| Crystal | System | Functional | Zr Bader charge (ground state) [e] | Bader charge of Zr with the core hole (hole charge included) [e] |
|---|---|---|---|---|
| bare monoclinic ZrO2(-111) | surface Zr atom (bonded to 6 O, and to N of the adsorbate; 1.1 Å below the adsorbate-free surface's top heavy atom) beside intact adsorbed aniline, coverage 0.75 per nm² | r2SCAN on r2SCAN+rVV10 geometries | 2.64 | 2.66 |